Calculated properties

Compound; Case; Method; Remark; E(relaxed slab) + E(departed species at rest) − E(initial slab) − E(free projectile) [eV]
initially bare Si(100), with buckled dimers (p(2×2)), after adding 10.2 Cl per nm²; one impact of a neutral 25 eV Kr atom, incident along the normal, aimed at a point 0.1 Å from the highest Si atom, on a line that passes 1.85 Å from Cl 1.0 Å above the top and 0.10 Å from Si at the top, slab at 0 K; r2SCAN; "not checked against measurements; a longer run might end differently; one trajectory, not a mean"; 3.84